With r2SCAN meta-GGA, we obtain for V2CuTe4 (No. 6) a V spin moment magnitude (with SOC) of 1.95 μB, a Te spin moment magnitude (with SOC) of 0.11 μB and a total spin moment M_spin with spin–orbit coupling (SOC) of 3.70 μB per formula unit.
Calculations on Cd2Rb3Br7 (No. 139) with r²SCAN+rVV10 yield a formation energy per atom of -1.52 eV per atom.
Calculations on Mg2TaNi3Sb3 (Cc) with r2SCAN meta-GGA yield a shear modulus of 72.0 GPa, an elastic modulus of 178 GPa, a lateral contraction ratio ν of 0.24, a density of 7.90 g/cm3, an inverse volume compressibility of 112 GPa and an elastic anisotropy index Aᵁ of 0.00.
With r²SCAN+rVV10 shifted to the HSE06 gap, we obtain for C13H11N (No. 4) a refractive index n (λ → ∞) of 1.88, an electronic contribution to the dielectric constant of 3.54, a refractive index at a wavelength of 589 nm of 1.95, a long-wavelength birefringence of 0.407, a Δn(589 nm) of 0.478 and a V-number of 17.
With r2SCAN meta-GGA, we obtain for CuFeSb4 (No. 10) a shear modulus of 29.9 GPa, an elastic modulus of 78.0 GPa, a lateral contraction ratio ν of 0.31, a density of 7.55 g/cm3, an inverse volume compressibility of 62.7 GPa and an elastic anisotropy index Aᵁ of 4.8.
With r2SCAN meta-GGA, we obtain for Cd3Tl4F10 (No. 139) a minimum cadmium–fluorine bond distance d_min of 2.21 Å and a minimum thallium–fluorine bond distance d_min of 2.59 Å.
With r²SCAN+U, we obtain for FeZnMg30O32 (No. 123) a Fe atomic magnetic moment μ(Fe) of 3.46 μB.
Calculations on Ra2Cu(OH)6 (P21/c) with r²SCAN+U yield a Cu spin moment magnitude (with SOC) of 0.70 μB and a total spin moment M_spin with spin–orbit coupling (SOC) of 1.00 μB per formula unit.
With r2SCAN meta-GGA, we obtain for CuCaRbH4 (No. 11) an absolute value of the nuclear quadrupole coupling constant of calcium of 1.33 MHz, a maximum calcium nuclear quadrupole resonance (NQR) frequency of 0.283 MHz, an electric field gradient Vzz at Cu of -2.05 ×10²¹ V/m², an EFG asymmetry (Cu) of 0.54, an absolute value of the nuclear quadrupole coupling constant of copper of 10.9 MHz and a maximum copper nuclear quadrupole resonance (NQR) frequency of 5.71 MHz.
Calculations on AuScY2N (No. 123) with r2SCAN meta-GGA yield a real part of the relative permittivity at 633 nm of 7.5 and an Im(ε) at 633 nm of 13.
Calculations on SnLiSbS4 (No. 74) with r2SCAN meta-GGA yield an electron effective mass along c of 0.39 mₑ, an effective mass of electrons along the crystallographic b axis of 0.55 mₑ and an a-axis electron effective mass of 0.60 mₑ.
Calculations on Ni3Rb2Se4 (No. 69) with r²SCAN+rVV10 yield a formation energy per atom of -0.75 eV per atom.